Calculated properties

With PBEsol ΔSCF on r2SCAN+rVV10 geometries, we obtain for a surface Cu atom (bonded to 2 O; 0.7 Å below the adsorbate-free surface's top heavy atom) beside reacted SiHMe3 (split into C3H9Si (on O) and OH (with O from the slab, with no bond to the surface)) on bare Cu2O(111) (coverage 0.81 per nm²) (remark: its lab check passed, but had no case like this; another termination may be more stable; the surface is metastable, as it has a lower form; includes a rearrangement of the slab; other products may be lower; less sure for a transition metal in a compound) a XPS chemical shift of Cu 2p3/2 from the substrate component of 0.31 eV.